Calculated properties

hydroxylated α-Al2O3(0001) surface with 15.3 bridging OH groups per nm², Si atom (in a molecule with no bond to the surface; bonded to N and 3 C) of intact adsorbed SiMe3(NEt2), adsorbed at an areal density of 0.73/nm² | r²SCAN+rVV10 | Si–N bond length 1.76 Å | minimum Si–C bond length 1.87 Å | max. Si-C bond distance 1.88 Å | vertical offset Δz from the highest non-H atom of the pre-adsorption surface 3.7 Å
GaN (gallium nitride), silicon-on-gallium substitution neighboring a vacant gallium site, charge state 0, C1 symmetry | r²SCAN (remark: the ground state's spin is unsure) | minimum Si-N bond distance at the defect site 1.696 Å | net μ_spin 2 μ_B